Simulation summary

orthorhombic HfNb2ON4 in Cmc2_1, #36 / r2SCAN / magnetic moment: 0.0 μ_B/atom
Th3Os in Cmcm / r2SCAN / magnetic moment: 0.0 μ_B/atom